DFT results

Task: estimate the r²SCAN+rVV10 result for Sb2SeS2 [R3m].
Answer: density-of-states mass of the electrons 0.31 mₑ, electron mass in the lightest direction 0.23 mₑ, electron mass in the heaviest direction 0.76 mₑ, electrons' distance to the next band at their edge 0.83 eV, density-of-states mass of the holes 0.62 mₑ and hole mass in the lightest direction 0.45 mₑ